DFT results

Ta replacing Co at the coincident-site interface formed by Si-terminated CoSi<sub>2</sub>(111) and N-terminated WC-type TaN(0001), 1 solute per 0.86 nm², 7:12 surface unit cell match, twist angle 10.9°, TaN strain -2.2% and -2.2%
functional: r²SCAN
remark: not checked against measurements; an idealized interface, with no sites tried inside the TaN; may depend strongly on the coverage; a lower structure may exist; the clean interface may be only metastable; the conductor would break within itself first; the fracture surfaces are metastable
free-surface segregation energy from its most stable form, off the lattice sites beside an empty Co site, in bulk CoSi2 (negative if bound) (solute on the TaN fracture surface): -3.58 eV